We ran r2SCAN on ordered Zn0.5Cd1.5OS [C2, No. 5] and found that its mean atomic volume is 18.8 A^3/atom.